Computed values

Ti-doped polar orthorhombic HfO2 (Pca2₁) with Ti on 12.5% of cation sites, (001) film at 0% biaxial strain, one quasi-random Hf28Ti4O64 cell, single domain, axis 1 the long one and 3 along the polarization as counted from fluorite / DFT-r2SCAN (remark: not checked against measurements) / piezoelectric constant e33: -2.12 C m⁻² / piezoelectric constant e31: -4.03 C m⁻² / piezoelectric constant e32: -2.50 C m⁻² / piezoelectric constant e15: -0.61 C m⁻² / piezoelectric constant e24: 0.56 C m⁻²
adsorbed C2H4 on a hydroxylated rutile SnO2(110) slab with 4.7 terminal OH and 4.7 bridging OH per square nanometre, coverage 0.78 per nm², intact / rev-vdW-DF2//r²SCAN+rVV10 (remark: not checked against measurements; depends on the slab's thickness) / E_slab+ads − E_slab − E_ads,free: -0.26 eV
gas-phase dissociation nOctSH⁺ → CH2CH2CH2CH2CH2CH2SH + C2H5⁺, parent molecule: 1-octanethiol / ωB97M-V//ωB97X-D3(BJ) (remark: not checked against measurements) / reaction energy for dissociation at 0 K: 3.06 eV
V_Si near SiO2/4H-SiC on the polar (0001) and (000-1) faces, 6.4 Å into the 4H-SiC from interface 2, the C face, (000-1), of 4H-SiC against SiO2, at a site bonded to 4 C / DFT-HSE06 (remark: one site in one model; this method missed its lab check) / thermodynamic transition level ε(-2/-3) relative to the valence band maximum of amorphous SiO2: 5.16 eV / EC − Et (-2/-3, a-SiO2): 2.32 eV
Si2N2O glass, one Kr atom, at one cell's bottleneck, in a ring of 6 Si, 3 N and 3 O atoms, centred 1.46 Å from the nearest atom of the undisturbed glass, closest contact Kr to Si 2.24 Å / PBE0-D3(BJ) on r²SCAN+rVV10 geometries (remark: not checked against measurements; a learned potential made the glass; bonds of the glass change) / gas permeation barrier, taken as the maximum insertion energy along the easiest path through the glass with respect to the free gas: 7.41 eV
Si(111), with one H on each top Si atom, etch step (*Si)SiH2Cl → *SiCl + SiH2(g) (SiH2 leaving), 1.15 nm² cell / r²SCAN+rVV10 / length of the newly formed Si–Cl bond in the product: 2.09 Å
polar orthorhombic (Pca21) ZrO2 with La on 3.12% of the cation sites, Ga on 3.12% of the cation sites and compensating vacancies on 1.56% of the O sites, stress-free, one quasi-random Zr30LaGaO63 cell / DFT (LDA) (remark: not checked against measurements) / unit-cell dimension a: 5.216 Å / b lattice parameter: 5.007 Å / c: 5.050 Å
the reaction Al(N(CH3)2)(Me-amd)* → Al(N(CH3)2)* + Me-amd* on Al-terminated θ-CuAl2(001), Me-amd: N,N'-dimethylacetamidinate / harmonic transition-state theory on optB88-vdW//rev-vdW-DF2 (remark: the same calculation in rev-vdW-DF2 missed its lab check on barriers) / log10(kf/s⁻¹) at 200 °C: 5.3 / log10(kf/s⁻¹) at 300 °C: 6.7 / log10(kf/s⁻¹) at 400 °C: 7.8 / log10 of the backward rate constant in site⁻¹ s⁻¹ at 300 °C and unit coverages: 4.9
epitaxial Hf film lattice-matched in plane to single-layer WSe2, 3 monolayers / r²SCAN+rVV10 / work function Φ: 4.29 eV / shortest interfacial bond length to substrate Se: 2.75 Å / magnitude of the Hirshfeld spin population N↑ − N↓ per atom in the top layer: 0.82 μB / first moment of the top layer's d-projected DOS relative to EF: 1.72 eV
an O vacancy with added F near the interface of amorphous Al2O3 on amorphous In3GaZn2O8, 2.2 Å into the amorphous Al2O3 from interface 1 / HISS (remark: one site in one model; a nearby site is lower; a lower state of another sort isn't counted; a lower structure may be missing; not checked against measurements) / energy change on passivation, atoms exchanged with F2 molecules, Fermi level at midgap of amorphous In3GaZn2O8 (negative if exothermic): -3.94 eV / reaction energy of passivation by HF with release of 1/2 H2, Fermi level at midgap of amorphous In3GaZn2O8 (negative = exothermic): -0.90 eV
H-atom loss on electron ionization of gaseous SnH3(SH) (products: SnH2(SH)⁺ + H + 2 e⁻) / r²SCAN-D4//ωB97X-D3(BJ) (remark: not checked against measurements) / thermochemical threshold at 0 K: 10.34 eV
tetragonal Ti2CN (space group I41/amd), H trapped at a vacancy of N, H next to 6 Ti / r²SCAN+rVV10 on rescaled r²SCAN geometries (remark: not checked against measurements) / Eb of interstitial H to the vacancy (no ZPE, Eb > 0 for attraction): 2.22 eV / energy released when the vacancy captures an interstitial H atom (positive if exothermic, with r²SCAN zero-point correction): 2.38 eV
amorphous phase of In-Ga-Zn-O with 2:1:1 cation stoichiometry, In atom (bonded to 6 O; 3.39 Å from the defect) at interstitial H (charge -1; as H on metal; nearest metals In at 1.8 Å, In at 1.9 Å, Ga at 2.8 Å, In at 3.4 Å and Ga at 3.5 Å) / DFT-r2SCAN (remark: such values missed their lab check, which had only other elements; a learned potential made the glass; usually not the lowest form at this charge) / QCC C_Q for In-115: 220 MHz / EFG asymmetry parameter η: 0.58
α-cristobalite SiO2(101) terminated by 4.9 non-geminal single silanol groups per nm², reaction O-SiMe2(NMe2)* + N2O → O-SiMe(NMe2)(OMe)* + N2 (oxidant's insertion; following O-H* + SiMe2(NMe2)2 → O-SiMe2(NMe2)* + HNMe2; the grafted Si is bonded to one O of the surface), 1.63 nm² cell / transition-state theory on HSE06-D3(BJ)//r²SCAN+rVV10 (remark: not checked against measurements) / log k (base 10, s⁻¹) referenced to the adsorbed state, T = 300 °C: -13.2 / log k (base 10, s⁻¹) referenced to the adsorbed state, T = 400 °C: -9.4
amorphous InGaZnO4 with a low mass density of 5.53 g cm⁻³, interstitial H (charge 0; as H on metal; nearest metals Zn at 1.7 Å, Zn at 1.8 Å, Ga at 2.6 Å, Ga at 3.3 Å and Zn at 3.3 Å) / LAK on r²SCAN geometries (remark: not checked against measurements; a learned potential made the glass; this form is never the stable one in HSE06) / RMS field spread σB of the whole In, Ga and H EPR hyperfine pattern about its center of gravity: 13.9 mT / standard deviation of the full EPR spectrum due to In, Ga and H hyperfine splittings excluding the largest-contributing nucleus: 9.0 mT / spin participation ratio (as a fraction of a cell of about 170 atoms): 0.034
cubic MgO (space group Fm-3m), (311)-oriented surface, 16.4 Å slab, relaxed in the 1×1 cell, cut between atomic planes 0.63 Å apart, with O outermost on one side and Mg on the other, on the side cut with O outermost, for the Mg atom 0.52 Å below the outermost atom / DFT-r2SCAN (remark: may depend on the slab's thickness) / outward displacement from the ideal bulk position: -0.01 Å / displacement parallel to the surface from the ideal bulk site: 0.15 Å / q_Bader: 1.67 e / minimum Mg-O distance: 1.943 Å / site-resolved magnetic moment: 0.00 μB
zinc-blende AlAs (space group F-43m), interstitial H, charge +1 / r²SCAN + T-matrix (remark: not checked against measurements; the defect's scattering is probably a little low; a weak resonance can come from the cell's size; rough, as an atom is too loosely held to be harmonic) / resonant frequency of phonon–defect scattering: 1.8 THz
one adsorbed Rh atom at an A-type step (square microfacet) of Rh(111) with an alternating Rh–Ru step edge / DFT-PBEsol (remark: the added element's arrangement is assumed) / E_step − E_terrace (adatom at the lower step edge): -1.342 eV
2-atom Cu cluster on Ru(0001), with a full layer of H in fcc hollows, unreacted with the surface / RPBE (remark: the same calculation in r2SCAN+rVV10 missed its lab check; rests on an intact structure that is metastable against reacting with the surface) / energy of the heaped or upright form less the flat-lying form: 0.82 eV
unmodified copper (100), ordered monolayer of the phosphonic acid C2H7O3P (R-PO(OH)2 → RPO3H* + ½ H2, R = ethyl), 5.26 molecules per nm², 2 per cell / rev-vdW-DF2 (remark: this kind of calculation missed its lab check; such changes were mostly too negative; a proton has passed between the heads, so the equation gives their average form) / work function change upon coating: -0.89 eV
hexagonal Nb5Ga4 (space group P63/mcm), r2SCAN structure / PBEsol + Boltzmann transport with a constant mean free path (remark: not checked against measurements) / orbital MR (B ⊥ I, Bλ = 100 T nm, three-axis average): 5.2 % / orbital MR (B ⊥ I, Bλ = 1000 T nm, three-axis average): 100 % / orbital Δρ∥/ρ0 averaged over three axes at Bℓ = 100 T·nm: 2.5 % / orbital Δρ∥/ρ0 averaged over three axes at Bℓ = 1000 T·nm: 28 %
gas-phase reaction Ir(cod)Cp → Ir(cyclo[CH2CH2CHCHCH2CHCHCH])Cp + H, cod: 1,5-cyclooctadiene / rev-vdW-DF2//PBE0-D3(BJ) (remark: not checked against measurements) / enthalpy of reaction at 298 K: 371.4 kJ mol⁻¹
gas-phase reaction PbMe2 → PbMe + Me / PBE0-D3(BJ) / initial-state Pb-C bond length for the ligand that is lost: 2.278 Å / total Wiberg-Mayer bond order to the leaving ligand: 0.93 / k_rel (relaxed force constant) of the bond undergoing dissociation: 157 N/m / QTAIM charge of the leaving ligand in the reactant: -0.39 e / ΔE_elec for dissociation into unrelaxed fragments: 258 kJ mol⁻¹
amorphous Si3N4 with 4.3×10¹⁴ cm⁻² NH2 and 4.3×10¹⁴ cm⁻² NH, inhibitor layer of isopropanol (bound by iPrOH → C3H7O* + H*, opening a bond of the surface), 1.16 nm² cell / optB88-vdW//r²SCAN+rVV10 (remark: r2SCAN+rVV10 missed its lab check on layers' densities and losses; one more molecule would fit; one patch of a glass that a learned potential made; sensitive to the site; the slab has a lower form; this layer may not form) / saturation coverage, until sites run out or further molecules gain over 0.8 eV less than the first: 1.7 molecules per nm²